Calculated properties

r2SCAN gives cubic USn3 [No. 221] a maximum atomic magnetic moment μ_max of 2.49 μ_B, a magnetization of 0.00 T, an absolute value of the spin polarization at E_F of 0.0 % and an energy by which FM order is favored over the best competing order of -109 meV per magnetic atom.